Computed values

When Ga2Al4P3Sb3 (P-4m2) (P-4m2 order with 22% unlike pairs) is calculated with AM05, the mean electron mass is 0.13 electron masses.
We ran TPSS on Pt3Cu4 (R3m) and found that its density of states within about 0.2 eV of the Fermi level is 0.494 states/eV per atom.
We ran HISS+SOC on ZrTl2Ga (I4/mmm) and found that its volume is 21.3 Å³ per atom.
We ran PBEsol+SOC on Sc3Co2Al4 (P-6) (spins ferromagnetic) and found that its density of states within about 0.2 eV of the Fermi level is 0.676 states/eV per atom, its largest spin moment on one atom is 0.505 μB and its largest orbital moment on one atom, in size is 0.016 μB.
When Ca2ZnWO6 (R3) is calculated with LDA (remark: doubtful: it includes the strain energy of another functional's geometry), the energy of formation is -2.80 eV per atom.
We ran PET-OMat-S (machine-learned potential) on TaTi2Si3C6 (P3m1) and found that its volume is 12.1 Å³ per atom.
We ran HSE06+D3(BJ) on C7H4NiO2S7 (C2/c) (pressure: 4 GPa) and found that its calculated band gap is 0.69 eV.
When NpO2F2 (R-3m) is calculated with r²SCAN+D3(BJ) (remark: doubtful; without LO-TO splitting), the top optical phonon is 984 cm⁻¹.